[DFT (r2SCAN)] CdRh2Se4 (C2/m, No. 12): average distance from the Cd site to its 8 nearest neighbors = 2.906 angstrom
[DFT (r2SCAN)] LiMgSc8Cd2Zn4 (P2/m, No. 10): average distance from the Cd site to its 8 nearest neighbors = 2.972 angstrom